Simulation summary

Calculations on a (110) film of PdCd (about 11 Å thick, with Ag for the outermost Cd) with PBEsol (remark: doubtful) yield a density of states within about 0.2 eV of the Fermi energy of 0.328 states/eV per atom.